ZrHfNi₂Ge₄ [P4mm]
functional: MACE-MPA-0 (machine-learned potential)
lowest optical phonon at the zone centre (negative if imaginary): 88.14 cm⁻¹

PdCu₄Sn [F4̄3m]
functional: r2SCAN meta-GGA
lowest optical phonon at the zone centre (negative if imaginary): 66.20 cm⁻¹

bismuth niobate [C2/c]
functional: HSE06 hybrid DFT
lowest optical phonon at the zone centre (negative if imaginary): 61.84 cm⁻¹

Hf₃SnO₈ [P4̄3m]
functional: HSE06 hybrid DFT
lowest optical phonon at the zone centre (negative if imaginary): 112.7 cm⁻¹

MgCd₂ZnTe₄ [R3m]
functional: MACE-MPA-0 (machine-learned potential)
lowest optical phonon at the zone centre (negative if imaginary): 23.53 cm⁻¹

Al₄SiC₄ [P6₃mc], (0001) in-plane biaxial strain of +0.75%
functional: HSE06 hybrid DFT
lowest optical phonon at the zone centre (negative if imaginary): 84.70 cm⁻¹

WTa₅C₆ [C222]
functional: PET-OMat-S (machine-learned potential)
lowest optical phonon at the zone centre (negative if imaginary): 61.30 cm⁻¹

NbSi₄C₅ [Imm2]
functional: r2SCAN meta-GGA
lowest optical phonon at the zone centre (negative if imaginary): 140.2 cm⁻¹